compound; system; method; remark; result
substitutional Sn atom in the top layer of Mo(100); -; rev-vdW-DF2; this method missed its lab check on pure metals; "ΔE_sub for host + α-Sn(s) → Sn-substituted host + Mo(s) -1.99 eV; E_segr from a like site at 4.6 Å depth to this site (negative if exothermic) -3.04 eV"
Si-terminated tetragonal MoSi2(112) with Cl substituted for one first-layer Si atom; relaxed Cl position: off-site; RPBE on rescaled rev-vdW-DF2 geometries; the same calculation in rev-vdW-DF2 missed its lab check on pure metals; "incorporation energy of Cl in place of Si (Cl supplied by gaseous HCl minus ½ H2, displaced atom going to crystalline Si) 0.21 eV; E_segr from a like site at 4.4 Å depth to this site (negative if exothermic) -4.12 eV"
substitutional copper on an titanium site in a-TiSi; averaged over sites; RPBE on r2SCAN geometries; "not checked against measurements; a learned potential made the glass"; substitution energy with bulk Cu and bulk Ti as reference states 1.37 eV
P in place of one Ti atom in the top plane of the Si/Ti-terminated C54-TiSi2(131) surface; indexed with a < b < c; rev-vdW-DF2; "this method missed its lab check on pure metals; metastable, as the impurity lies lower away from the site"; "substitution energy E_sub with PH3 gas minus 3/2 H2 as the P reservoir and solid Ti as the Ti reservoir 0.78 eV; E_segr from a like site at 4.6 Å depth to this site (negative if exothermic) -2.52 eV"
Mo on Cu's site in amorphous Cu50Ta50; mean over sites; r2SCAN; "not checked against measurements; a learned potential made the glass; only 2 sites gave a value"; substitution energy with bulk Mo and bulk Cu as reference states 0.42 eV
substitutional silver on an ruthenium site in a-Ru70Ta30; averaged over sites; r2SCAN; "not checked against measurements; a learned potential made the glass"; substitution energy with bulk Ag and bulk Ru as reference states 1.56 eV
one H-for-Al substitution 5.3 Å deep in Al3Ta(110) with Al termination; H sits at the side of the vacancy, whose formation is included; r2SCAN+rVV10 on rescaled rev-vdW-DF2 geometries; the same calculation in rev-vdW-DF2 missed its lab check on pure metals; substitution energy (H taken from gaseous ½ H2, Al returned to solid Al) 2.57 eV
substitutional ruthenium on an tungsten site in a-W2N; averaged over sites; PBEsol on r2SCAN geometries; "not checked against measurements; a learned potential made the glass"; substitution energy with bulk Ru and bulk W as reference states -0.07 eV